- Fe3Al4N5 [C222]: r²SCAN energy of formation -0.94 eV per atom
- hcp Fe [P63/mmc]: r²SCAN largest atomic moment 2.87 μB, magnetisation 2.65 T, size of the spin polarisation at Fermi level 74 %, lead of parallel spins over the best other order 110 meV per magnetic atom [experiment: Fe (Im-3m): saturation magnetisation = 2.15 T (purified); Fe (γ (fcc)): ordered moment = 0.7 μB (for Fe, precipitates in fcc copper, 1.5-4.6 K, neutron diffraction)]
- LiCu3 [Pm-3m]: r²SCAN net moment 0.00 μB per atom
- Zn2Be4SeS5 [Cm]: HSE06 calculated band gap 3.82 eV
- lutetium monosilicide [Pnma]: r²SCAN mean energy of a set of vacancies 2.17 eV
- In3GaO6 [Ia-3]: r²SCAN density 6.91 g/cm³, energy above competing phases 39 meV/atom, cohesive energy 4.58 eV/atom
- cubic FeV2O4: r²SCAN+U bulk modulus 183 GPa
- TmV31C31H [C2/m]: r²SCAN bulk modulus 292 GPa